Computed values

## a-Si<sub>37.2</sub>Al<sub>3.7</sub>O<sub>17.7</sub>N<sub>41.4</sub>
r2SCAN+rVV10 results
remark: a learned potential made the glass
density: 2.938 g/cm3
tensile modulus: 202 GPa
mean cationic coordination number ⟨CN⟩: 4.05
average bond length: 1.729 Å
E<sub>form</sub>: -1.57 eV/atom

## a-Nb-Zr-Hf-O (cation ratio Nb:Zr:Hf = 50:45:5)
r2SCAN+rVV10 results
remark: a learned potential made the glass
density: 5.263 g/cm3
tensile modulus: 110 GPa
mean cationic coordination number ⟨CN⟩: 6.26
average bond length: 2.066 Å
E<sub>form</sub>: -3.23 eV/atom